Formula; Symmetry; System; Theory; Total magnetic moment per atom [μB/atom]
MgCrF6; No. 149; (11-20) surface, 9.6 Å thick layer; PBEsol; 0.25
Co2Pd2Ni; No. 107; (110) surface, 5.5 Å thick layer; HSE06; 1.12